DFT results

compound, symmetry, theory, remark, result, expt.
Ag on Si(111), -, r2SCAN, -, interface energy per unit area 0.678 J m-2, -
cubic BaF2 (110)/rhombohedral RbYS2 (10-14) junction, -, r²SCAN+rVV10 with HSE06 band edges, -, valence band lineup (BaF2 measured from RbYS2) -4.58 eV; conduction band lineup (BaF2 measured from RbYS2) 1.03 eV, -
Fm-3m NaF(100) on Fd-3m Gd2Ti2O7(100), -, r²SCAN+rVV10 with HSE06 band edges, 4f levels left out, valence band lineup (NaF measured from Gd2Ti2O7) -2.72 eV; conduction band lineup (NaF measured from Gd2Ti2O7) 1.62 eV, -
β-tridymite silicon dioxide(10-10), "P6_3/mmc, hexagonal", r2SCAN, may be polar, surface energy σ 2.64 J m-2, "SiO2 (quartz, P3121): surface energy 1 J/m² (single crystal, (10-10) face)"